Simulation summary

SiF₃N(CH₃)₂* on Ni/Si-terminated NiSi(111) / rev-vdW-DF2 / shortest N–Si bond length between adsorbate and surface 2.16 Å / largest C-N bond length inside the adsorbate 1.51 Å / nitrogen–silicon bond length in the adsorbate 1.78 Å / largest Si-F bond length inside the adsorbate 1.59 Å
HfCp(NMe2)3 adsorbed on bare CoSi2(111), ending in a Si-Co-Si trilayer, adsorbed as the whole molecule, 0.91 per square nanometre / r²SCAN+rVV10 / shortest bond from adsorbate N to surface Si 1.88 Å / largest Hf-N bond length change upon adsorption 0.287 Å / largest Hf-C bond length change upon adsorption 0.169 Å / largest C-N bond length change upon adsorption 0.040 Å